Simulation summary

1. TiSSe (space group R3m), 2D form, 1L nanosheet: PBE+D3(BJ) mean distance to the nearest neighbour 2.472 Å, height between the outermost atoms 3.127 Å, lattice constant a 3.377 Å
2. lutetium scandate (space group P3m1), (11-20) surface plane, 3.4 Å slab: DFT (LDA) mean distance to the nearest neighbour 1.980 Å, distance between the film's outermost nuclei 2.086 Å, shortest distance between two atoms 1.919 Å